DFT results

- ZrO2 (space group Pca21), interstitial F: HSE06 (remark: the guest may have taken a host atom's site; this charge state isn't settled) nearest-neighbour distance d$_{NN}$ of F (neighbour: Zr), charge +2 2.19 Å